{"formula": "Hg2Zn3Se4Te", "sg": "R3m", "xc": "DFT-PBEsol", "lowest ω_opt(Γ) (< 0 if imaginary) [cm^-1]": 19.38}
{"formula": "Au7Co", "sg": "Fm-3m", "xc": "DFT-PBEsol", "remark": "not the ground state", "bulk modulus K [GPa]": 168}